Relaxed structures from a DFT study of the aqueous cleavage of the Si-Ge bond of SiH(OH)2-GeH3 (a cluster model of SiGe) by acid hydrolysis with H3O⁺; 3 further explicit waters

They can include metastable forms and fragments. Learned potentials proposed many of the starting structures.

The reactants' complex (1 Ge, 15 H, 6 O and 1 Si atoms, charge +1, singlet), relaxed in B3LYP-D4 in a continuum of water:
23
pbc="F F F"
O 1.186 0.563 1.131
Si 0.224 1.816 0.627
O 0.13 1.874 -1.038
Ge -2.025 1.497 1.358
O -0.203 -1.812 1.349
O 0.481 -1.991 -1.188
O 2.669 -0.681 -0.906
O -0.968 -0.268 -2.363
H 0.738 -0.301 1.3
H 0.899 3.048 1.093
H 0.895 2.192 -1.546
H -2.1 1.462 2.897
H -2.939 2.626 0.843
H -2.553 0.152 0.816
H 0.161 -2.027 -0.233
H 0.062 -2.517 1.962
H -1.147 -1.651 1.52
H -0.148 -1.328 -1.683
H 1.401 -1.53 -1.136
H 3.429 -1.2 -0.598
H 2.373 -0.153 -0.131
H -0.656 0.568 -1.938
H -1.909 -0.34 -2.135

The products' complex (1 Ge, 15 H, 6 O and 1 Si atoms, charge +1, singlet), relaxed in B3LYP-D4 in a continuum of water:
23
pbc="F F F"
O -0.779 1.487 -0.067
Si 0.835 1.842 -0.215
O 1.665 0.623 -0.907
Ge -1.337 -1.053 -2.882
O -1.05 -0.77 1.361
O 0.897 -1.89 0.032
O 1.229 2.061 1.374
O 0.186 0.286 3.286
H -1.31 1.45 -0.88
H 1.071 3.043 -1.025
H 1.494 -0.299 -0.6
H -2.171 -1.54 -4.08
H 0.041 -1.737 -2.903
H -1.154 0.473 -2.974
H -1.143 0.05 0.792
H -2.063 -1.401 -1.572
H -0.348 -1.328 0.884
H 1.537 -2.407 0.549
H 0.639 -2.459 -0.713
H 0.587 1.016 2.761
H 2.154 2.246 1.601
H -0.382 0.716 3.946
H -0.596 -0.41 2.234

An intermediate (1 Ge, 15 H, 6 O and 1 Si atoms, charge +1, singlet), relaxed in B3LYP-D4 in a continuum of water:
23
pbc="F F F"
O -1.354 -0.548 1.524
Si -2.329 -0.027 0.281
O -3.281 1.206 0.767
Ge 0.906 2.607 -0.176
O -1.282 0.375 -0.919
O 1.221 -0.465 1.499
O 0.168 -1.226 -2.235
O 1.885 -2.043 -0.477
H -1.734 -0.759 2.393
H -3.219 -1.09 -0.193
H -2.899 2.009 1.155
H 2.091 3.152 -1.085
H 1.901 1.909 0.893
H 0.726 3.928 0.69
H 1.472 0.467 1.232
H -0.47 -0.588 -1.715
H -0.625 1.163 -0.746
H 1.519 -1.085 0.751
H 0.201 -0.5 1.535
H -0.354 -1.968 -2.592
H 0.85 -1.601 -1.574
H 1.8 -2.984 -0.24
H 2.807 -1.929 -0.769

An intermediate (1 Ge, 15 H, 6 O and 1 Si atoms, charge +1, singlet), relaxed in B3LYP-D4 in a continuum of water:
23
pbc="F F F"
O 1.628 0.209 -0.059
Si 0.234 1.046 -0.746
O -0.283 1.352 0.867
Ge -1.697 2.395 -1.715
O -0.011 -2.701 -0.496
O 0.008 -0.177 2.835
O -0.334 -0.42 -1.452
O 1.382 -1.834 1.467
H 2.377 0.173 -0.67
H 1.142 1.934 -1.539
H -1.135 1.806 0.947
H -1.589 3.913 -1.348
H -1.639 2.424 -3.278
H -3.203 2.079 -1.427
H -0.135 -1.744 -0.945
H 0.489 -3.27 -1.109
H 0.57 -2.538 0.332
H -0.867 -0.515 3.1
H 0.546 -0.958 2.439
H -1.192 -0.375 -1.901
H -0.126 0.494 2.03
H 2.195 -2.247 1.798
H 1.641 -1.045 0.871

An intermediate (1 Ge, 15 H, 6 O and 1 Si atoms, charge +1, singlet), relaxed in B3LYP-D4 in a continuum of water:
23
pbc="F F F"
O -0.304 0.355 2.679
Si 0.529 -0.514 1.514
O 1.543 0.373 0.454
Ge -0.287 -2.636 0.747
O -0.994 0.277 0.33
O -0.909 -0.335 -2.399
O -1.089 2.953 0.301
O 1.28 0.92 -1.961
H 0.145 0.352 3.538
H 1.664 -0.986 2.399
H 2.481 0.345 0.704
H 0.617 -3.786 1.252
H -1.719 -2.926 1.255
H -0.334 -2.741 -0.796
H -1.548 0.019 -3.039
H -1.032 0.02 -0.618
H -1.05 1.274 0.346
H 0.444 0.413 -2.263
H -0.845 -1.289 -2.576
H -0.263 3.323 0.651
H -1.784 3.322 0.869
H 1.411 0.694 -0.932
H 2.044 0.572 -2.455
